When GaNaAs (C2/m) is calculated with BEEF-vdW, the average volume per atom is 24 A^3/atom.